DFT results

Task: estimate the r2SCAN meta-GGA result for a Cu$_{Ga}$ center in CuAu-ordered GaAlAs$_{2}$ (space group #115) (alloy with ordered site occupancies).
Answer: distance between Cu and its nearest neighbor As in the -1 charge state 2.38 Å, Cu displacement from the ideal lattice site, charge state -1 0.01 Å, distance between Cu and its nearest neighbor As in the -2 charge state 2.38 Å and Cu displacement from the ideal lattice site, charge state -2 0.01 Å